Computed values

- Pm-3m PdCu3(110) on F-43m YPtSb(110): r²SCAN+rVV10 (remark: this method failed a lab check: work of separation) work of interfacial separation 2.59 J/m²
- silver (001) coating on beryllium oxide (11−20): r²SCAN+rVV10 (remark: this method failed a lab check: a work of adhesion's change between two substrates) work of separation (WoS) 0.51 J/m², work of adhesion (capped at twice the metal surface energy) 0.51 J/m², contact angle θ 127 degrees
- I4/mcm diiron boride (101) on an I4/mmm diplatinum silicide (112) substrate: r²SCAN+rVV10 work of interfacial separation 3.44 J/m², smallest cross-interface atomic separation 2.19 angstrom, Φ(Fe₂B) − Φ(Pt₂Si) -1.14 eV
- R-3m strontium nitride iodide (10-11) on an I-42d magnesium germanium phosphide (110) substrate: r²SCAN+rVV10 work of interfacial separation 0.62 J/m², smallest cross-interface atomic separation 1.94 angstrom, interfacial dipole -0.93 eV